DFT results

compound  space group  system  theory  remark  result
uncovered (0001) face of ruthenium  -  N atom (in N2; bonded to N, and to Ru of the surface) of reacted N2O (split into N2 (on Ru) and O (on Ru)), adsorption density 0.99 nm⁻²  RPBE ΔSCF on r2SCAN+rVV10 geometries  other products may be lower  nitrogen 1s electron binding energy below the Fermi level after calibration against a single experimental peak 400.14 eV
InGaZnO4  P2/m  Re on Ga's site, Ga and Zn ordered in rows, charge +3, spin 1/2, about Cs symmetry, nucleus: O with 1 Re at 1.87 Å and 3 In at 2.34 to 2.38 Å, 1.87 Å from the atom with the most spin  hybrid DFT (HSE06)  -  isotropic ¹⁷O hyperfine constant A_iso -4.87 MHz; uniaxial hyperfine constant b of the oxygen-17 nucleus (A∥ = a + 2b) -15.6 MHz; e²qQ/h for ¹⁷O 2.62 MHz; η 0.36; spin-up minus spin-down electron count in the atom's Voronoi cell 0.082 electrons; net s-electron spin within the atom's projector augmented-wave sphere 0.001 electrons
a-SiO2 with a surface OH coverage of 4.1 per nm²  -  reaction O-H* + MoOCl4 → O-MoOCl3* + HCl at a full inhibitor layer of acetic acid (bound by AcOH + OH* → C2H3O2* + H2O; 3.4 per nm²), less one molecule per cell,, 1.45 nm² periodic slab model  r2SCAN+rVV10  one patch of a glass that a learned potential made; the slab has a lower form  transition-state H–Cl distance (reacting atoms) 1.49 Å; transition-state Mo–O distance (reacting atoms) 2.05 Å; transition-state O–H distance (reacting atoms) 1.30 Å; transition-state Mo–Cl distance (reacting atoms) 2.74 Å
reaction Mo((CH3)3CNH)(NH2)* → Mo((CH3)3CNH2)(NH)* on Mo/N-terminated β-Mo2N(001)  -  -  harmonic transition-state theory on r2SCAN+rVV10//rev-vdW-DF2  the same calculation in rev-vdW-DF2 missed its lab check on barriers; the program warned about an electronic state  200 °C forward rate constant, log10(k/s⁻¹) -7.9; 300 °C forward rate constant, log10(k/s⁻¹) -4.1; 400 °C forward rate constant, log10(k/s⁻¹) -1.4
the gas-phase dissociative ionization e⁻ + PtO2 → PtO⁺ + O + 2 e⁻  -  -  ωB97M-V//ωB97X-D3(BJ)  not checked against measurements; unsure, as CCSD(T) disagrees  thermochemical onset at 0 K 13.97 eV
beta-Ga2O3  -  Gd replacing Ga, 4i site, CN = 6 (O), mean d = 2.00 Å  hybrid DFT (HSE06)  this charge state isn't settled  shortest Gd–O bond length, q = +1 2.17 Å; displacement of Gd from the lattice site in charge state +1 0.26 Å; shortest Gd–O bond length, q = 0 2.17 Å; displacement of Gd from the lattice site in charge state 0 0.22 Å
the gas-phase ion-pair formation e⁻ + Ru(CO)4(PF3) → Ru(CO)4⁺ + PF3⁻ + e⁻  -  -  B2GP-PLYP-D3(BJ)//ωB97X-D3(BJ)  not checked against measurements  thermochemical onset at 0 K 9.71 eV
monoclinic ZrO2  P21/c  Os on Zr's site, net spin 1 μB at charge -3 and 0 μB at charge -4, in a metastable form at charge -4  DFT (r2SCAN)  one charge is never the lowest (negative U); it has rearranged away from the named sites; one charge would lose its carrier to a band; such values missed their lab check  structural relaxation energy of the q = -3 state from the atomic positions of the q = -4 state 0.78 eV; SHR in charge state -3, from the geometry of charge state -4 23; effective harmonic phonon energy of the q = -3 potential energy curve in the -3/-4 configuration coordinate diagram 25 meV; structural relaxation energy of the q = -4 state from the atomic positions of the q = -3 state 0.62 eV; SHR in charge state -4, from the geometry of charge state -3 19; effective harmonic phonon energy of the q = -4 potential energy curve in the -3/-4 configuration coordinate diagram 23 meV